HSE06 predicts that a neutral Hf vacancy in HfAg3S4 (P-43m) (32-atom cell, from the pure elements) (remark: doubtful: it includes the strain energy of another functional's geometry) has an E_f of 9.26 eV.

r2SCAN+SOC predicts that a neutral Sr vacancy in Sr2Pd3Ge (R-3m) (24-atom cell, from the pure elements) (remark: doubtful: it includes the strain energy of another functional's geometry) has an E_f of 0.77 eV.

MACE-MPA-0 (machine-learned potential) gives a neutral In vacancy (next to 5 Ag and 6 In) in NiAg3In6 (P3m1) (30-atom cell, from the pure elements) an E_f of 0.60 eV.

PBEsol predicts that a neutral missing O atom (next to 1 Hf and 2 V) in V4HfTiO10 (Amm2) (48-atom cell, from the pure elements) (remark: doubtful: two programs disagree under PBEsol) has an E_f of 5.64 eV.